DFT results

Compound & Symmetry & Case & Method & Lowest optical-branch frequency at the BZ center (negative for an imaginary mode) [cm⁻¹] \\
\hline
Ba$_{3}$Ca$_{2}$Bi$_{2}$O$_{2}$ & P$\bar{4}$m2, no. 115 & on the lattice of Sr3Ca2Bi2O2 & MACE-MPA-0 (machine-learned potential) & -142.2 \\